Computed values

vdW-DF2 predicts that Cd3Pd (Pm-3m, no. 221) has a volume of 21.2 Å³ per atom.
revPBE+D3(BJ) predicts that GaInN2 (R3m, no. 160) has a volume of 13.8 Å³ per atom.